Calculated properties

- ordered Mg0.875Zn0.125 in Fm-3m, cubic: GGA-PBEsol bulk modulus B0 39 GPa
- IrNi2InB in P4/mmm: PET-OMat-S (machine-learned potential) bulk modulus B0 187 GPa
- TiRuCoP2 in I-4m2, tetragonal: PET-OMat-S (machine-learned potential) bulk modulus B0 190 GPa
- MgLaPt2P2 in P-3m1: GGA-PBEsol bulk modulus B0 114 GPa
- Pb6SSe5 in C2/m, monoclinic: PET-OMat-S (machine-learned potential) bulk modulus B0 45 GPa
- LaAuAs in P63/mmc: HISS bulk modulus B0 94 GPa
- Cs2Li4Br5Cl in I-42m, tetragonal: HISS+SOC bulk modulus B0 19 GPa
- IrCu3 in P63/mmc: MACE-MPA-0 (machine-learned potential) bulk modulus B0 167 GPa